First-principles data

r2SCAN run on Ta5Ag in Cmmm finished: net moment = 0.00 μB/atom
HSE06 run on Mg2Zn7Sn2TeO16 in C2 finished: net moment = 0.00 μB/atom
r2SCAN run on magnesium nitride chloride in R-3m finished: net moment = 0.00 μB/atom
r2SCAN+rVV10 run on Li3HfSnN3 in P3m1 finished: net moment = 0.00 μB/atom